{"compound": "BGaNP", "space_group": "P3m1", "system": "-1.5% (0001) biaxial strain", "method": "DFT (PBE)", "me* [m_0]": 0.24}
{"compound": "Pb3SrTe4", "space_group": "Pm-3m", "method": "DFT (PBEsol)", "remark": "doubtful", "formation energy referenced to the Fm-3m phases of SrTe and PbTe [meV atom⁻¹]": 10.99}